{"compound": "Fe2CoNi", "space_group": "#47", "method": "DFT (LDA)", "remark": "doubtful", "volume per atom [Å³/atom]": 10.1}
{"compound": "VMnP", "space_group": "P4/nmm", "method": "DFT-PBE", "net magnetization [Bohr magnetons per atom]": 0.36}
{"compound": "MnNi2Cl6", "space_group": "C2/m", "system": "sheet, 1 layer", "method": "rev-vdW-DF2", "net magnetization [Bohr magnetons per atom]": 1.00}
{"compound": "TaMoSe4", "space_group": "#8", "system": "nanosheet, 1-layer", "method": "DFT (LDA)", "remark": "doubtful: it includes the strain energy of another functional's geometry", "formation energy from the elements [eV per atom]": -0.71}